{"formula": "rock salt sodium fluoride", "sg": "Fm-3m", "xc": "revPBE+D3", "isotropic shear modulus [GPa]": 31.4, "isotropic Young's modulus [GPa]": 76.9, "isotropic Poisson's ratio": 0.223, "elastic constant C11 [GPa]": 104, "elastic constant C12 [GPa]": 17.3, "elastic constant C13 [GPa]": 17.3, "observed": "shear modulus = 31 GPa (polycrystal, 298 K), Young's modulus = 76 GPa, Poisson's ratio = 0.236 (NaCl structure, polycrystal, 298 K, Voigt-Reuss-Hill average of single-crystal constants, from single-crystal elastic constants), C11 = 97 GPa (NaCl type, single crystal, 300 K), C12 = 23.8 GPa (NaCl type, single crystal, 300 K, adiabatic)"}
{"formula": "tetragonal SnVRh2", "sg": "I4/mmm", "xc": "BEEF-vdW", "energy of formation [eV per atom]": -0.41}